Simulation summary

1. Hf$_{3}$Sb (space group No. 194), Bi$_{\mathrm{Sb}}$ center, 1 in every 6 substituted: DFT-PBE electronic DOS in a window of about ±0.4 eV centered on the Fermi energy 1.006 states/eV per atom
2. LiTi$_{3}$S$_{6}$ (space group No. 164): DFT-PBE (remark: doubtful) electronic DOS in a window of about ±0.4 eV centered on the Fermi energy 0.350 states/eV per atom
3. PtHg$_{2}$GaPb$_{2}$ (space group No. 166), Ge$_{\mathrm{Ga}}$ center, 1 in every 4 substituted: DFT (r2SCAN) electronic DOS in a window of about ±0.4 eV centered on the Fermi energy 0.380 states/eV per atom
4. PtTe (space group No. 166), Te$_{\mathrm{i}}^{×}$ center, cell size N$_{atoms}$ = 28: DFT-PBEsol electronic DOS in a window of about ±0.4 eV centered on the Fermi energy 0.449 states/eV per atom
5. BaReO$_{3}$ (space group No. 221), P$_{\mathrm{O}}$ center, 1 in every 24 substituted: DFT-PBE (remark: doubtful) electronic DOS in a window of about ±0.4 eV centered on the Fermi energy 0.551 states/eV per atom
6. fcc Ti, N$_{\mathrm{i}}^{×}$ center, cell size N$_{atoms}$ = 27: DFT-PBEsol electronic DOS in a window of about ±0.4 eV centered on the Fermi energy 1.489 states/eV per atom
7. NbS$_{2}$, V$_{\mathrm{Nb}}^{×}$ center in a sheet, cell size N$_{atoms}$ = 36: WC (remark: doubtful) electronic DOS in a window of about ±0.4 eV centered on the Fermi energy 0.646 states/eV per atom
8. ZnGePAs (space group No. 160), Zn$_{\mathrm{i}}^{×}$ center, cell size N$_{atoms}$ = 28: DFT-PBE electronic DOS in a window of about ±0.4 eV centered on the Fermi energy 0.245 states/eV per atom
9. Li$_{3}$Au (space group No. 225), V$_{\mathrm{Au}}^{×}$ center, cell size N$_{atoms}$ = 32: DFT-PBE electronic DOS in a window of about ±0.4 eV centered on the Fermi energy 0.345 states/eV per atom
10. HfSi$_{2}$ (space group No. 15), As$_{\mathrm{Si}}$ center (next to 4 Hf and 4 Si), 1 in every 20 substituted: DFT-PBEsol electronic DOS in a window of about ±0.4 eV centered on the Fermi energy 0.289 states/eV per atom
11. MoSiC2 (space group P3m1), N substituting for C (next to 4 Mo), 1 in 16: revPBE electronic DOS in a window of about ±0.4 eV centered on the Fermi energy 0.363 states/eV per atom
12. TaWMoP$_{3}$ (space group No. 8): vdW-DF-C09 electronic DOS in a window of about ±0.4 eV centered on the Fermi energy 0.439 states/eV per atom
13. full-Heusler Co$_{2}$MnSi: DFT (r2SCAN) electronic DOS in a window of about ±0.4 eV centered on the Fermi energy 0.281 states/eV per atom, maximum atom-resolved spin moment 3.059 μB; vs experiment: ordered moment = 3.6 μB (L21, for Mn)
14. C15b Laves phase CaMgNi$_{4}$: DFT-PBE electronic DOS in a window of about ±0.4 eV centered on the Fermi energy 0.901 states/eV per atom
15. ordered Sn$_{0.375}$Si$_{0.125}$Ge$_{0.5}$ (space group No. 215), P$_{\mathrm{Ge}}$ center, doped with 25% phosphorus: WC+SOC (remark: doubtful) electronic DOS in a window of about ±0.4 eV centered on the Fermi energy 0.293 states/eV per atom
16. Zr5HfCN5 (space group P3m1), O substituting for N (site 1 of 5), 1 in 15: DFT-PBEsol electronic DOS in a window of about ±0.4 eV centered on the Fermi energy 0.295 states/eV per atom